Calculated properties

crystal & system & theory & remark & minimum in-plane principal strain applied to the electrode to match the film (positive for tension) [%] & electrode ε$_{1}$ (higher principal value, matched to film, tensile +) [%] \\
\hline
zero-bias junction of w-Zn$_{0.67}$Mg$_{0.33}$O(0001) with Al-terminated CoAl(001) on both sides & 8 cation monolayers (ML), ordered zigzag-chain arrangement of the rarer cation, CsCl-type CoAl lattice-matched to the film by strain, one domain & r²SCAN+rVV10 & not checked against measurements & -0.5 & 3.5 \\
wurtzite Al$_{0.67}$Sc$_{0.33}$N(0001) film sandwiched between two Mo(110) electrodes under short-circuit boundary conditions & 8 cation planes thick, ordered alloy with zigzag chains of the rarer cation, at +2% biaxial strain, bcc Mo strained to fit the film, abrupt single-domain model & r²SCAN+rVV10 & not checked against measurements & -2.4 & 5.7 \\
zero-bias junction of w-Ga$_{0.67}$Sc$_{0.33}$N(0001) with C-terminated TaC(111) on both sides & 8 cation layers thick, ordered alloy with minority cations in zigzag chains, rock-salt TaC strained to match the film, abrupt interfaces, single domain & r²SCAN+rVV10 & not checked against measurements & 4.9 & 5.0 \\